Computed values

According to PBEsol, GaAlN2 (space group P3m1) (-1.5% uniaxial strain along [1-100]) has a length of lattice vector a of 3.115 Å, a c-axis lattice parameter of 5.108 Å, a theoretical density of 4.777 g/cm^3, an average nearest-neighbour interatomic distance of 1.903 Å, a shortest bond length from Ga to its first coordination sphere of 1.925 Å and a distance from Ga to its farthest first-shell neighbor of 1.958 Å.
According to PBE, CoGe (space group Pm-3m) (ferromagnetically ordered) has a length of lattice vector a of 2.932 Å, a theoretical density of 8.669 g/cm^3 and an average nearest-neighbour interatomic distance of 2.539 Å. As measured, CoGe (Ni3Sn4 type, C2/m) has a density of 8.24 g/cm³ (pycnometric).
At the PBEsol level, ordered Hf0.75Zr0.25O2 (space group Amm2) shows a length of lattice vector a of 3.561 Å, a unit-cell parameter b of 7.120 Å, a c-axis lattice parameter of 10.28 Å, a theoretical density of 9.611 g/cm^3, an average nearest-neighbour interatomic distance of 2.061 Å and a shortest bond length from Zr to its first coordination sphere of 2.071 Å.
According to PBE, IrNiRu2Si8 (space group R3m) has a length of lattice vector a of 3.887 Å, a c-axis lattice parameter of 40.87 Å, a theoretical density of 6.312 g/cm^3, an average nearest-neighbour interatomic distance of 2.412 Å, a shortest bond length from Ir to its first coordination sphere of 2.414 Å and a distance from Ir to its farthest first-shell neighbor of 2.539 Å.
According to PBEsol, Ge2NbReSi2 (space group Cm) ((001) plane strained biaxially by +1%) has a length of lattice vector a of 8.806 Å, a unit-cell parameter b of 3.285 Å, a c-axis lattice parameter of 6.535 Å, a theoretical density of 9.128 g/cm^3, an average nearest-neighbour interatomic distance of 2.646 Å and a shortest bond length from Ge to its first coordination sphere of 2.665 Å.
According to PBE+U, Eu2Si5Sr2Zn3 (space group P-6m2) has a length of lattice vector a of 4.246 Å and a c-axis lattice parameter of 18.16 Å.
According to PBE, Sr3Ni2O5 (space group Immm) (+1.2% biaxial strain in the (100) plane) has a length of lattice vector a of 3.551 Å, a unit-cell parameter b of 3.870 Å, a c-axis lattice parameter of 20.62 Å, a theoretical density of 5.394 g/cm^3, an average nearest-neighbour interatomic distance of 2.133 Å and a shortest bond length from Ni to its first coordination sphere of 1.935 Å.
At the PBE+U level, Na2V4O9 (space group C2/m) shows a length of lattice vector a of 16.99 Å, a unit-cell parameter b of 3.826 Å, a c-axis lattice parameter of 11.93 Å and a lattice angle β of the conventional cell of 106.0 °.
At the PBE level, GeNi2SiY3 (space group Pbcm) shows a length of lattice vector a of 5.522 Å, a unit-cell parameter b of 7.789 Å and a c-axis lattice parameter of 12.59 Å.
According to PBE, PbSe5Zn4 (space group I4/mmm) (at 1.5 GPa) has a length of lattice vector a of 3.969 Å, a c-axis lattice parameter of 27.04 Å, a theoretical density of 6.733 g/cm^3, an average nearest-neighbour interatomic distance of 2.614 Å, a shortest bond length from Pb to its first coordination sphere of 2.807 Å and a distance from Pb to its farthest first-shell neighbor of 2.930 Å.
According to PBEsol, delta2-molybdenum mononitride (+2.25% axial strain in the [0001] direction) has a length of lattice vector a of 2.810 Å, a c-axis lattice parameter of 5.767 Å, a theoretical density of 9.257 g/cm^3, an average nearest-neighbour interatomic distance of 2.171 Å, a shortest bond length from N to its first coordination sphere of 2.171 Å and a distance from N to its farthest first-shell neighbor of 2.171 Å. Experimentally, unstrained MoN (hexagonal) has a density of 9.18 g/cm³ (theoretical (full) density).
At the PBE level, Ru2GeSi (space group P21) shows a length of lattice vector a of 4.807 Å, a unit-cell parameter b of 4.816 Å, a c-axis lattice parameter of 4.825 Å, a theoretical density of 9.005 g/cm^3, an average nearest-neighbour interatomic distance of 2.427 Å and a lattice angle β of the conventional cell of 91.05 °.
At the PBE+D3(BJ) level, Mo2Se8TaW (space group P-6m2) shows a length of lattice vector a of 3.318 Å, a c-axis lattice parameter of 25.40 Å, a theoretical density of 8.150 g/cm^3 and an average nearest-neighbour interatomic distance of 2.547 Å.
According to PBE+D3(BJ), ordered MoS0.75Se1.25 (space group Pm) (+0.5% axial strain in the [100] direction) has a length of lattice vector a of 5.612 Å, a unit-cell parameter b of 3.225 Å, a c-axis lattice parameter of 12.56 Å, a theoretical density of 6.391 g/cm^3, an average nearest-neighbour interatomic distance of 2.454 Å and a shortest bond length from S to its first coordination sphere of 2.399 Å.
According to PBEsol, O9Pb3SnTi2 (space group P4mm) has a length of lattice vector a of 3.920 Å, a theoretical density of 8.354 g/cm^3 and an average nearest-neighbour interatomic distance of 2.039 Å.
At the r²SCAN+rVV10 level, zinc germanium nitride (space group P-6m2) shows a length of lattice vector a of 3.225 Å, a c-axis lattice parameter of 5.621 Å, a theoretical density of 5.444 g/cm^3 and an average nearest-neighbour interatomic distance of 1.862 Å.
At the r2SCAN level, 4H-zinc sulfide shows a length of lattice vector a of 3.808 Å, a c-axis lattice parameter of 12.47 Å, a theoretical density of 4.133 g/cm^3 and an average nearest-neighbour interatomic distance of 2.333 Å. In experiments on it, a = 3.82, c = 12.48 Å (4H). In experiments on ZnS (phase not stated), the density is 4.079 g/cm³ (300 K).
According to PBE+U, CrO7ReSr3 (space group I4mm) has a length of lattice vector a of 3.920 Å and a c-axis lattice parameter of 21.09 Å.
According to PBEsol, tetragonal N3Nb4 ((001) plane strained biaxially by +1%) has a length of lattice vector a of 4.403 Å, a c-axis lattice parameter of 8.541 Å, a theoretical density of 8.295 g/cm^3, an average nearest-neighbour interatomic distance of 2.148 Å, a shortest bond length from Nb to its first coordination sphere of 2.135 Å and a distance from Nb to its farthest first-shell neighbor of 2.202 Å. Experiment gives unstrained N3Nb4 (γ, I4/mmm) a = 4.386, c = 8.683 Å. Experiment gives unstrained NbN0.75 (alloy, γ, I4/mmm) a density of 8.32 g/cm³ (pycnometric).
According to PBEsol, β-tin nitride (space group P63/m) (-3% axial strain in the [0001] direction) has a length of lattice vector a of 8.904 Å, a c-axis lattice parameter of 3.332 Å, a theoretical density of 5.983 g/cm^3, an average nearest-neighbour interatomic distance of 2.020 Å, a shortest bond length from N to its first coordination sphere of 2.019 Å and a distance from N to its farthest first-shell neighbor of 2.059 Å. Measurements on unstrained Sn3N4 (γ, spinel, Fd-3m) find a density of 7.42 g/cm³.
According to r2SCAN, TaSbO5 (space group I4mm) (at 2 GPa) has a length of lattice vector a of 5.278 Å, a c-axis lattice parameter of 9.123 Å, a theoretical density of 5.001 g/cm^3, an average nearest-neighbour interatomic distance of 1.887 Å, a shortest bond length from Sb to its first coordination sphere of 1.903 Å and a distance from Sb to its farthest first-shell neighbor of 1.904 Å.
According to PBE, CoFe2Ni3Pd2 (space group Pmm2) has a length of lattice vector a of 3.659 Å, a unit-cell parameter b of 3.709 Å, a c-axis lattice parameter of 7.290 Å, a theoretical density of 9.392 g/cm^3 and an average nearest-neighbour interatomic distance of 2.535 Å.
At the PBEsol level, HfO8SrTa2 (space group Cm) ((001) plane strained biaxially by -0.75%) shows a length of lattice vector a of 14.97 Å, a unit-cell parameter b of 3.836 Å, a c-axis lattice parameter of 5.586 Å, a theoretical density of 7.870 g/cm^3, an average nearest-neighbour interatomic distance of 1.981 Å and a shortest bond length from O to its first coordination sphere of 1.856 Å.
At the PBEsol level, ordered W0.5Mo0.5N (space group P-6m2) shows a length of lattice vector a of 2.829 Å, a c-axis lattice parameter of 11.41 Å, a theoretical density of 12.93 g/cm^3, an average nearest-neighbour interatomic distance of 2.160 Å, a shortest bond length from N to its first coordination sphere of 2.157 Å and a distance from N to its farthest first-shell neighbor of 2.179 Å.